Calculated properties

Rb2CrNpSe4 [P2/m] / r²SCAN+rVV10 / saturation magnetisation μ_0M_s 0.36 T / spin polarization P at the Fermi energy 100 %